Simulation summary

1. substitutional Zn at the Ga dangling-bond site (three N neighbours) near the interface between SiO2 and the polar faces of GaN, 0.7 Å into the GaN from interface 1, the Ga face, (0001), of GaN against SiO2: HISS (remark: one site in one model; shallow levels aren't counted) thermodynamically stable charge state for all Fermi levels in the GaN gap 0.00 e